Compound & Symmetry & System & experimental value & Functional & Remark & Result \\
\hline
ZnCd2S3 & Imm2 & - & - & PBE0 & - & calculated widest DOS gap near the Fermi level E_F 3.025 eV; calculated E_gap (HOMO-LUMO) 3.025 eV \\
TiMoS2Se2 & P3m1 & neutral Se vacancy (next to 3 Mo), 24-atom cell & - & r2SCAN+D3(BJ) & - & average outward displacement of the defect's nearest neighbors -0.026 Å; maximum displacement of a host atom from its unrelaxed position 0.044 Å \\
Al2Ru & Fddd & neutral missing Ru atom (v_{Ru}), 24-atom cell & - & r2SCAN & - & average outward displacement of the defect's nearest neighbors -0.008 Å; maximum displacement of a host atom from its unrelaxed position 0.068 Å \\
Ga2AlPAs2 & P1 & - & - & PET-MAD-S 1.6 (machine-learned potential) & - & mean atomic volume 22.0 A^3/atom \\
SnNiAu & I4/mmm & (0 0 1) surface plane, 12.5 Å film & - & LDA & - & mean density of states in a window of roughly ±0.2 eV centred on E_F 0.704 states/eV per atom \\
InSc4Y3N8 & Pmmm & neutral Y-on-Sc antisite (Y_{Sc}), 32-atom cell, from the pure elements & - & PBEsol & - & ΔE_f 0.22 eV \\
ordered In0.5Al0.5N & I-42d & Al-site Hg (Hg_{Al}), 1 in 10 & - & PBE+D3(BJ) & doubtful: it includes the strain energy of another functional's geometry & ΔE_sub 6.04 eV \\
GaTe & - & sheet & - & PBE & - & lattice parameter along the a axis 4.134 Å; mean NN distance 2.588 Å; distance between the outermost atomic planes 5.018 Å; average distance between Te and its 3 nearest neighbours 2.705 Å \\
rock-salt MgSe & Fm-3m & neutral Cu interstitial, 32-atom cell & undoped MgSe (zincblende, F-43m): band gap 4.0 eV & LDA & - & calculated widest DOS gap near the Fermi level E_F 1.782 eV; calculated E_gap (HOMO-LUMO) 0.000 eV \\
ordered Hf0.5Ti0.5O2 & P2/c & (0 0 1) surface plane, 10.1 Å film & - & HSE06 & - & electron affinity χ 3.17 eV \\
PtTe & R-3m & 2D sheet, 4 layers & - & r2SCAN & - & mean density of states in a window of roughly ±0.2 eV centred on E_F 0.454 states/eV per atom \\
CsSi & Cmcm & (0 0 1) surface plane, 11.7 Å film & - & SCAN & - & E_vac − E_F 1.54 eV \\